RbAg3Br4 [Pm-3m, cubic]
functional: GGA-PBEsol
E_form: -0.61 eV per atom